At the PET-OMAD-S (machine-learned potential) level, Mg2Y3Sn (space group P-3m1, no. 164) shows a Voigt–Reuss–Hill shear modulus of 24.12 GPa, an E_Hill of 62.10 GPa, a single-crystal elastic constant C11 of 98.37 GPa, a single-crystal elastic constant C12 of 31.78 GPa, a single-crystal elastic constant C13 of 17.37 GPa and a single-crystal elastic constant C33 of 108.2 GPa.
At the GAM level, In2B2PSb3 (space group R3m) shows a formation energy per atom of 0.42 eV atom⁻¹.
According to PET-MAD-S 1.6 (machine-learned potential), Mg3Zn2Te5 (space group I-4m2) (remark: without LO-TO splitting) has a highest-frequency Γ mode without LO–TO splitting of 306 cm-1.
According to vdW-DF-cx, Ti2ZrNi (space group P4/mmm, no. 123) has a density of states within about 0.2 eV of the Fermi energy of 0.925 states/eV per atom and a mean Fermi velocity ⟨v_F⟩ of 2.852 10⁵ m/s.
At the LDA level, MnCd3O4 (space group Pmmm, no. 47) (remark: not the ground state) shows a density of states within about 0.2 eV of the Fermi energy of 0.152 states/eV per atom, a spin polarisation near the Fermi level of 85.28 % and a largest single-site spin moment (m_max) of 4.657 μB.
At the HISS level, TaGeSi (space group F222, no. 22) shows a calculated bandgap of 0.00 eV. In the lab, TaGeSi (phase not stated) shows a band gap of 0 eV (metallic, no gap).
At the r²SCAN+D3(BJ) level, AsS2 (space group C2/m, no. 12) shows a density of 3.726 g/cm^3, an average nearest-neighbor distance of 2.169 angstrom, a cell parameter a of 13.27 angstrom, a b-axis length of 3.695 angstrom, a unit cell dimension c of 5.360 angstrom and an angle β between the conventional lattice vectors a and c of 109.4 °.
At the HSE06 level, Li2PbGeS3Se (space group Cm, no. 8) shows a calculated bandgap of 2.77 eV.
According to RPA@PBEsol, Co4Al3Si (space group Im-3m, no. 229) (remark: doubtful: it includes the strain energy of another functional's geometry) has an alloy formation enthalpy from the Pm-3m parent compounds CoSi and CoAl of -3.356 meV atom⁻¹.
According to HSE06, Nb2TaMo3 (space group P2/m, no. 10) has a density of states within about 0.2 eV of the Fermi energy of 0.598 states/eV per atom.
At the PBEsol level, Ga4In2As5Sb (space group P3m1, no. 156) shows a formation energy per atom of -0.19 eV atom⁻¹.
According to PBEsol, ordered AlAs0.8Sb0.2 (space group I-4m2, no. 119) (+0.5% uniaxial deformation along [001]) has an atomic volume of 24.2 Å³ per atom.
According to r²SCAN+rVV10, inverse Heusler Mn2RuSn (space group F-43m) (-1% biaxial strain in the (111) plane) has a density of states within about 0.2 eV of the Fermi energy of 0.322 states/eV per atom, a mean Fermi velocity ⟨v_F⟩ of 4.850 10⁵ m/s, a spin polarisation near the Fermi level of 62.86 % and a largest single-site spin moment (m_max) of 3.970 μB.
At the r²SCAN+D3(BJ) level, CaHe2TiF6 (space group Fm-3m, no. 225) shows a total (electronic + ionic) dielectric constant of 6.0.
According to HSE06, K2NiF4-type Ba2ZrO4 (pressurized to 3 GPa) has a calculated bandgap of 4.62 eV.
According to HSE06, RbHS (space group P2_1/m, no. 11) has a calculated bandgap of 4.24 eV.
At the PBEsol level, V4CuZn (space group P4/mmm, no. 123) shows a density of states within about 0.2 eV of the Fermi energy of 0.826 states/eV per atom.
According to SCAN+rVV10, ZrNbCN (space group P4/mmm, no. 123) has a density of states within about 0.2 eV of the Fermi energy of 0.356 states/eV per atom and a mean Fermi velocity ⟨v_F⟩ of 7.987 10⁵ m/s.
According to PBEsol, SrIr2In2 (space group I4/mmm) has a bulk elastic modulus of 109 GPa.
At the HSE06 level, ZnNi2AuN (space group P4/mmm, no. 123) (fixed MgNi2AuN cell) shows a density of states within about 0.2 eV of the Fermi energy of 0.225 states/eV per atom, a spin polarisation near the Fermi level of -33.13 % and a largest single-site spin moment (m_max) of 0.473 μB.
According to r²SCAN+D3(BJ), TiS2 (space group P6_3mc, no. 186) (under biaxial strain of +0.8% in the (0001) plane) (remark: without LO-TO splitting) has a highest-frequency Γ mode without LO–TO splitting of 395 cm-1.
At the HSE06 level, PbGeSeTe (space group R3m) shows a calculated lowest direct bandgap of 0.799 eV.
At the PBEsol level, TiRh5 (space group Cmmm, no. 65) (+2% uniaxial deformation along [001]) (remark: without LO-TO splitting) shows a highest-frequency Γ mode without LO–TO splitting of 260 cm-1.
According to PBEsol, NiSiP (space group F-43m, no. 216) (fixed NiAlP cell) has a density of states within about 0.2 eV of the Fermi energy of 0.586 states/eV per atom, a mean Fermi velocity ⟨v_F⟩ of 5.236 10⁵ m/s, a largest single-site spin moment (m_max) of 0.000 μB, a ħω_p (directional average) of 6.132 eV and an orientationally averaged ρλ figure of merit of 8.038 10⁻¹⁶ Ω m².